Calculations on rutile-type vanadium(II) fluoride with RPBE yield a largest spin moment on one atom of 2.772 μB.